Simulation summary

DFT (LDA) predicts that Mo2RhCu [Pmmm] has a volume of 13.5 Å³ per atom.

DFT-PBEsol predicts that Au1 La1 Se2 [C2/m] (-1% (001) biaxial strain) has a volume of 28.4 Å³ per atom.